DFT results

Calculations on an O atom (bonded to 1 Ga and 2 Zn; to 1 Ga and 3 Zn without the defect; 3.98 Å from the defect) at interstitial H (charge +1; as a hydroxyl; nearest metals Zn at 2.5 Å, Zn at 2.7 Å, Zn at 2.8 Å, Ga at 2.8 Å and Ga at 3.1 Å) in a-GaZnO (Ga:Zn = 1:2) with HSE06 on r2SCAN geometries (remark: such values missed their lab check; a learned potential made the glass; includes a lasting rearrangement of the glass) yield a quadrupole coupling C_Q of ¹⁷O of -3.59 MHz.